Simulation summary

crystal	case	theory	distance from Ni to Al (the 2nd nearest Al) [Å]	stretching force constant between Ni and Al (the 2nd nearest Al) [eV/Å²]	distance from Ni to O (the 3rd nearest O) [Å]	stretching force constant between Ni and O (the 3rd nearest O) [eV/Å²]	distance from Ni to O (the 4th nearest O) [Å]	stretching force constant between Ni and O (the 4th nearest O) [eV/Å²]
corundum (Al2O3)	Ni interstitial, neutral	DFT-PBEsol	2.22	7.0	2.23	2.2	2.24	2.0